{"compound": "LaLuO3", "space_group": "Imma", "method": "B1WC", "computed energy band gap [eV]": 5.07, "lab value": "LaLuO3 (perovskite, Pnma): optical gap 5.6 eV"}
{"compound": "MgTaRh₂", "space_group": "P4/mmm", "method": "r2SCAN", "remark": "doubtful: it relaxed to a cell whose proportions differ from the given one's by over 8%", "volume per atom [Å³/atom]": 15.6}
{"compound": "ZrPt₂Se₆", "space_group": "C2/m", "method": "rev-vdW-DF2", "remark": "doubtful: the gap is so narrow that the bands may be inverted", "effective mass of electrons [m₀]": 0.47}
{"compound": "Ba₂Cu₂ZnO₂S₂", "space_group": "I4/mmm", "method": "PBEsol", "volume per atom [Å³/atom]": 16.8}
{"compound": "Fe₅CoGa₂", "space_group": "Pbam", "method": "PBEsol", "volume per atom [Å³/atom]": 11.6}
{"compound": "lutetium tantalate", "space_group": "Cmc2₁", "method": "optPBE-vdW", "effective mass of electrons [m₀]": 1.69}
{"compound": "CuInSi₂O₆", "space_group": "R3", "method": "r2SCAN", "effective mass of electrons [m₀]": 0.37}
{"compound": "Pr2O2S", "space_group": "P-3m1", "system": "+0.5% biaxial strain in the (11-20) plane", "method": "MGGAC", "largest local spin magnetic moment μ_spin [μ_B]": 1.859}
{"compound": "Ni₃In", "space_group": "P6₃/mmc", "system": "pressure: 4 GPa", "method": "LDA", "magnetization M [μB per atom]": 0.08}
{"compound": "Ba₂GaNbO₆", "space_group": "Fm3̄m", "method": "LAK", "computed energy band gap [eV]": 3.99}
{"compound": "FePtO3", "space_group": "Cmmm", "method": "PBEsol", "volume per atom [Å³/atom]": 10.7}
{"compound": "6H-Ba₄Ta₂O₉", "space_group": "P6₃/m", "system": "pressure: 8 GPa", "method": "LC-ωPBE", "computed energy band gap [eV]": 11.28}